DFT results

Q: What does r2SCAN meta-GGA give for monoclinic F1 Mo1 O4 Tb1 (space group P2_1/c)?
A: The effective mass of electrons at an angle of 4° to the crystallographic a axis is 2.4 m₀, the electron effective mass me* at 4° from the (001) normal is 2.8 m₀ and the effective mass of electrons along the crystallographic b axis is 26 m₀.

Task: estimate the r2SCAN meta-GGA result for orthorhombic Ba6 In1 Sn2 (space group Immm).
Answer: shortest Sn–Sn distance 2.96 Å, Ba–Sn nearest-neighbor distance 3.49 Å and Ba–In nearest-neighbor distance 3.78 Å

Task: estimate the r2SCAN + spin-orbit coupling result for C10H22MgN4O16P4 (space group P-1).
Answer: spin splitting of the valence band 0.00 meV, VB spin-splitting coefficient α 0.00 eV Å, conduction-band spin splitting 0.00 meV and SOC-induced spin-splitting parameter α (conduction band) 0.00 eV Å

Q: What does r2SCAN shifted to the HSE06 gap give for rhombohedral As3 Mg4 Na1 (space group R-3m)?
A: The refractive index at 589 nm (E ⊥ c) is 3.03 and the nc(589 nm) is 3.22.